Calculated properties

crystal	symmetry	case	theory	result
monoclinic Ag₂ZnSiO₄	Pc	-1% uniaxial strain along [001]	DFT-HSE06	calculated electronic band gap 2.23 eV
orthorhombic Ba₂Au₂Sn	Immm	+3% biaxial strain in the (100) plane	DFT-PBEsol	V/N 30.0 Å^3/atom
rhombohedral YCd₂AsO₆	R3	on the lattice of YCd2SbO6	DFT-r2SCAN	mean distance to the closest neighbouring atom 2.006 angstrom; avg. NN distance at the As site (6 neighbors) 1.892 angstrom
rhombohedral Cs₃Rb₂AgSb₂	R3̄m	-	DFT (LDA)	calculated electronic band gap 0.67 eV